First-principles data

GW (G0W0 from HSE06) gives ordered Sc0.5In0.5N (No. 160) (+1.5% strain along [0001], no Poisson relaxation) a computed Eg of 2.3 eV. DFT-PBEsol predicts that CdBeGe2As4 (No. 82) (remark: doubtful) has an electron band mass of 0.19 mₑ.